Computed values

When Zn₁₆Si₁₆As₁₆P₁₅N (C2) is calculated with r²SCANh, the theoretical SOC-corrected band gap is 1.85 eV, the crystal density is 4.17 g/cm^3 and the energy relative to the most stable decomposition products is 40 meV/atom.
We ran r²SCANh on Mg4Ga8Sn3SiN16 (I-4m2) and found that its theoretical SOC-corrected band gap is 2.72 eV, its crystal density is 5.44 g/cm^3 and its energy relative to the most stable decomposition products is 56 meV/atom.
When Sn₁₆Cd₈Be₇MgP₃₂ (P-4) is calculated with r²SCANh, the theoretical SOC-corrected band gap is 1.66 eV, the crystal density is 4.43 g/cm^3 and the energy relative to the most stable decomposition products is 29 meV/atom.
We ran r²SCANh on NbLa₁₂Sb₃O₂₈ (C2/m) and found that its theoretical SOC-corrected band gap is 4.77 eV, its crystal density is 6.50 g/cm^3 and its energy relative to the most stable decomposition products is 0 meV/atom.
When Be₁₆Si₁₆BiAs₁₅P₁₆ (P1) is calculated with r²SCANh, the theoretical SOC-corrected band gap is 1.54 eV, the crystal density is 3.51 g/cm^3 and the energy relative to the most stable decomposition products is 22 meV/atom.
When Be₇ZnCd₁₆O₂₄ (Pm) is calculated with r²SCANh, the theoretical SOC-corrected band gap is 1.91 eV, the crystal density is 6.52 g/cm^3 and the energy relative to the most stable decomposition products is 88 meV/atom.
When Mg₈Zn₈Si₁₆BiAs₃₁ (P1) is calculated with HSEsol, the theoretical SOC-corrected band gap is 1.48 eV, the crystal density is 4.31 g/cm^3 and the energy relative to the most stable decomposition products is 30 meV/atom.
We ran HSE on Al₁₂Sr₈PoO₂₄Se (P-43m) and found that its theoretical SOC-corrected band gap is 3.03 eV, its crystal density is 3.43 g/cm^3 and its energy relative to the most stable decomposition products is 4 meV/atom.
When Mo₈SnZr₃O₃₂ (C2) is calculated with r²SCANh, the theoretical SOC-corrected band gap is 3.99 eV, the crystal density is 4.89 g/cm^3 and the energy relative to the most stable decomposition products is 19 meV/atom.
When Ti₁₆Bi₇LaO₄₄ (P1) is calculated with r²SCANh, the theoretical SOC-corrected band gap is 3.38 eV, the crystal density is 6.18 g/cm^3 and the energy relative to the most stable decomposition products is 3 meV/atom.
When V₈InZn₁₆Bi₇O₄₈ (P1) is calculated with HSE, the theoretical SOC-corrected band gap is 3.82 eV.
When MoW₁₁Zn₁₂O₄₈ (C2) is calculated with r²SCANh, the theoretical SOC-corrected band gap is 4.02 eV, the crystal density is 7.78 g/cm^3 and the energy relative to the most stable decomposition products is 0 meV/atom.
When Al₂₇As₂₆N (P1) is calculated with HSE, the theoretical SOC-corrected band gap is 1.88 eV, the crystal density is 3.71 g/cm^3 and the energy relative to the most stable decomposition products is 36 meV/atom.
When Al₈Ga₂CuAgS₁₆ (I-4m2) is calculated with HSE, the theoretical SOC-corrected band gap is 2.86 eV, the crystal density is 2.90 g/cm^3 and the energy relative to the most stable decomposition products is 31 meV/atom.
When Be16Si16SbAs15P16 (P1) is calculated with r²SCANh, the theoretical SOC-corrected band gap is 1.69 eV, the crystal density is 3.40 g/cm^3 and the energy relative to the most stable decomposition products is 11 meV/atom.
We ran r²SCANh on Al₁₆CuAg₁₅Se₈S₂₄ (P1) and found that its theoretical SOC-corrected band gap is 2.73 eV, its crystal density is 4.18 g/cm^3 and its energy relative to the most stable decomposition products is 7 meV/atom.
We ran HSE on Zn₅₆Mg₇PbO₆₄ (Cm) and found that its theoretical SOC-corrected band gap is 1.83 eV.
We ran HSE on Ga₂₀Ag₃NaS₃₂ (I-42m) and found that its theoretical SOC-corrected band gap is 2.39 eV, its crystal density is 3.66 g/cm^3 and its energy relative to the most stable decomposition products is 9 meV/atom.
We ran HSEsol on TiBe16Si15As32 (I-4) and found that its theoretical SOC-corrected band gap is 1.43 eV, its crystal density is 4.19 g/cm^3 and its energy relative to the most stable decomposition products is 28 meV/atom.
When Al₇BiTe₁₆O₄₄ (P1) is calculated with r²SCANh, the theoretical SOC-corrected band gap is 3.65 eV, the crystal density is 5.22 g/cm^3 and the energy relative to the most stable decomposition products is 26 meV/atom.
When Ti₁₅HfPb₈O₄₈ (Cm) is calculated with B3LYP, the theoretical SOC-corrected band gap is 2.49 eV, the crystal density is 6.18 g/cm^3 and the energy relative to the most stable decomposition products is 60 meV/atom.
When Ga₁₆Bi₈SeS₃₁ (P1) is calculated with r²SCANh, the theoretical SOC-corrected band gap is 2.49 eV, the crystal density is 4.59 g/cm^3 and the energy relative to the most stable decomposition products is 0 meV/atom.
We ran r²SCANh on Zn₄Hg₄Mg₈TeS₁₅ (Cm) and found that its theoretical SOC-corrected band gap is 2.25 eV, its crystal density is 4.21 g/cm^3 and its energy relative to the most stable decomposition products is 62 meV/atom.
We ran HSEsol on Cu₂₄P₇NSe₁₆S₁₆ (Cm) and found that its theoretical SOC-corrected band gap is 0.97 eV, its crystal density is 5.06 g/cm^3 and its energy relative to the most stable decomposition products is 75 meV/atom.
When Sc3InS6 (I41/amd) is calculated with HSE, the theoretical SOC-corrected band gap is 1.84 eV, the crystal density is 3.19 g/cm^3 and the energy relative to the most stable decomposition products is 6 meV/atom.
We ran HSE on Ag16Mg8Ga7SbF56 (C2/m) and found that its theoretical SOC-corrected band gap is 3.49 eV.
We ran HSE on Ba15PbHf4Ti12O48 (Cm) and found that its theoretical SOC-corrected band gap is 4.27 eV, its crystal density is 6.74 g/cm^3 and its energy relative to the most stable decomposition products is 5 meV/atom.
We ran r²SCANh on Ga₇ScAg₈O₁₆ (C2/m) and found that its theoretical SOC-corrected band gap is 2.04 eV, its crystal density is 7.08 g/cm^3 and its energy relative to the most stable decomposition products is 12 meV/atom.
We ran r²SCANh on HfGa₂₄Si₅O₄₈ (P2/m) and found that its theoretical SOC-corrected band gap is 4.36 eV, its crystal density is 5.56 g/cm^3 and its energy relative to the most stable decomposition products is 70 meV/atom.
When In₁₆Sc₁₅LaO₄₈ (R3) is calculated with r²SCANh, the theoretical SOC-corrected band gap is 4.54 eV, the crystal density is 5.79 g/cm^3 and the energy relative to the most stable decomposition products is 51 meV/atom.
When Al₈C₃₂PN₁₅H₃₂Br₂₄ (P1) is calculated with HSE, the theoretical SOC-corrected band gap is 3.32 eV.
When Al₇InTe₁₆O₄₄ (P1) is calculated with r²SCANh, the theoretical SOC-corrected band gap is 3.99 eV, the crystal density is 5.10 g/cm^3 and the energy relative to the most stable decomposition products is 9 meV/atom.